Calculated properties

PET-OMat-S (machine-learned potential) predicts that fcc In has an elastic stiffness c11 of 26.83 GPa, an elastic stiffness c12 of 38.37 GPa and an elastic stiffness c44 of 21.05 GPa.
PET-OMat-S (machine-learned potential) predicts that GaAg (Pm-3m) has an elastic stiffness c11 of 37.70 GPa, an elastic stiffness c12 of 65.39 GPa and an elastic stiffness c44 of -1.04 GPa.
SevenNet-l3i5 (machine-learned potential) gives Pt2Bi (P4/nmm) (remark: doubtful: it relaxed to a cell whose proportions differ from the given one's by over 8%) an elastic stiffness c11 of 98.83 GPa, an elastic stiffness c12 of 142.9 GPa, an elastic stiffness c13 of 125.2 GPa, an elastic stiffness c33 of 179.5 GPa and an elastic stiffness c44 of 21.52 GPa.
DFT-PBEsol predicts that SrTiO3 (R3m) (with the lattice vectors of BaTiO3) has an elastic stiffness c11 of 209.3 GPa, an elastic stiffness c12 of 54.48 GPa, an elastic stiffness c13 of 19.37 GPa, an elastic stiffness c33 of 158.0 GPa and an elastic stiffness c44 of 9.12 GPa.
PET-OMAD-S (machine-learned potential) predicts that ZnF2 (Fm-3m) (remark: doubtful: the cell is unstable against strain in DFT) has an elastic stiffness c11 of 270.1 GPa, an elastic stiffness c12 of 63.42 GPa and an elastic stiffness c44 of -3.36 GPa.
optB86b-vdW predicts that FeZn (Pm-3m) (remark: doubtful: the cell is unstable against strain in DFT) has an elastic stiffness c11 of 57.67 GPa, an elastic stiffness c12 of 143.7 GPa and an elastic stiffness c44 of 105.1 GPa.
MACE-MPA-0 (machine-learned potential) gives BaCaYPO6 (F-43m) (remark: doubtful: the cell is unstable against strain in DFT) an elastic stiffness c11 of 274.9 GPa, an elastic stiffness c12 of 88.88 GPa and an elastic stiffness c44 of -26.19 GPa.
PET-OMat-S (machine-learned potential) gives Mg2Bi (P6/mmm) an elastic stiffness c11 of 67.16 GPa, an elastic stiffness c12 of 53.00 GPa, an elastic stiffness c13 of -2.34 GPa, an elastic stiffness c33 of 130.3 GPa and an elastic stiffness c44 of -7.96 GPa.
optB88-vdW gives AsAlN2 (P3m1) (remark: doubtful: the cell is unstable against strain in DFT) an elastic stiffness c11 of 242.8 GPa, an elastic stiffness c12 of 109.4 GPa, an elastic stiffness c13 of 20.91 GPa, an elastic stiffness c33 of 52.01 GPa and an elastic stiffness c44 of -30.00 GPa.
MACE-MPA-0 (machine-learned potential) gives TaWGe2 (P4/mmm) an elastic stiffness c11 of 169.6 GPa, an elastic stiffness c12 of 186.2 GPa, an elastic stiffness c13 of 44.25 GPa, an elastic stiffness c33 of 368.8 GPa and an elastic stiffness c44 of 10.07 GPa.
MACE-MPA-0 (machine-learned potential) gives ZnSiSe3 (R3c) an elastic stiffness c11 of -4.46 GPa, an elastic stiffness c12 of 121.3 GPa, an elastic stiffness c13 of -1.67 GPa, an elastic stiffness c33 of 36.17 GPa and an elastic stiffness c44 of -16.47 GPa.
SevenNet-0 (machine-learned potential) gives TiMoGe (R3m) an elastic stiffness c11 of 153.5 GPa, an elastic stiffness c12 of 131.5 GPa, an elastic stiffness c13 of 151.7 GPa, an elastic stiffness c33 of 207.0 GPa and an elastic stiffness c44 of 42.76 GPa.
PET-OMat-S+D3(BJ) (machine-learned potential) predicts that CdPbSSe (R3m) has an elastic stiffness c11 of 49.10 GPa, an elastic stiffness c12 of 37.02 GPa, an elastic stiffness c13 of 30.63 GPa, an elastic stiffness c33 of 63.60 GPa and an elastic stiffness c44 of -21.85 GPa.
PET-MAD-S 1.6 (machine-learned potential) predicts that Na2NCl (P-6m2) has an elastic stiffness c11 of 25.04 GPa, an elastic stiffness c12 of 37.12 GPa, an elastic stiffness c13 of 4.47 GPa, an elastic stiffness c33 of 58.88 GPa and an elastic stiffness c44 of 9.84 GPa.
PET-OMat-S (machine-learned potential) gives RhNiAl2 (P4/mmm) an elastic stiffness c11 of 289.9 GPa, an elastic stiffness c12 of 69.52 GPa, an elastic stiffness c13 of 147.3 GPa, an elastic stiffness c33 of 233.6 GPa and an elastic stiffness c44 of 111.5 GPa.
SevenNet-0 (machine-learned potential) predicts that LaTiO2Te (P4/mmm) has an elastic stiffness c11 of 231.0 GPa, an elastic stiffness c12 of 194.7 GPa, an elastic stiffness c13 of 25.46 GPa, an elastic stiffness c33 of 194.6 GPa and an elastic stiffness c44 of -6.19 GPa.
MACE-MPA-0 (machine-learned potential) gives Ag3Fe (Fm-3m) an elastic stiffness c11 of 89.81 GPa, an elastic stiffness c12 of 97.93 GPa and an elastic stiffness c44 of 61.96 GPa.
DFT-r2SCAN predicts that Ag2MnSi (Fm-3m) (remark: doubtful: the cell is unstable against strain in DFT) has an elastic stiffness c11 of 89.84 GPa, an elastic stiffness c12 of 106.5 GPa and an elastic stiffness c44 of 47.54 GPa.
PET-OMat-S (machine-learned potential) predicts that LaBC (I4mm) has an elastic stiffness c11 of 120.6 GPa, an elastic stiffness c12 of 40.28 GPa, an elastic stiffness c13 of 17.17 GPa, an elastic stiffness c33 of 252.4 GPa and an elastic stiffness c44 of -19.62 GPa.
DFT-r2SCAN predicts that A15 V3Al (remark: doubtful: the cell is unstable against strain in DFT) has an elastic stiffness c11 of 17.20 GPa, an elastic stiffness c12 of 250.3 GPa and an elastic stiffness c44 of -89.67 GPa.
PET-OMat-S (machine-learned potential) gives Au2Ni2In (P3m1) an elastic stiffness c11 of 127.8 GPa, an elastic stiffness c12 of 113.3 GPa, an elastic stiffness c13 of 88.04 GPa, an elastic stiffness c33 of 150.1 GPa and an elastic stiffness c44 of -9.46 GPa.
DFT-PBE gives bcc Al (remark: doubtful: the cell is unstable against strain in DFT) an elastic stiffness c11 of 42.36 GPa, an elastic stiffness c12 of 82.18 GPa and an elastic stiffness c44 of 44.44 GPa.
MACE-MPA-0 (machine-learned potential) gives Cd2ZrSiO6 (Fm-3m) an elastic stiffness c11 of 291.8 GPa, an elastic stiffness c12 of 126.3 GPa and an elastic stiffness c44 of -15.91 GPa.
MACE-MPA-0 (machine-learned potential) predicts that SrInAlO4 (R3m) has an elastic stiffness c11 of 153.4 GPa, an elastic stiffness c12 of 97.11 GPa, an elastic stiffness c13 of 102.0 GPa, an elastic stiffness c33 of 245.3 GPa and an elastic stiffness c44 of -61.70 GPa.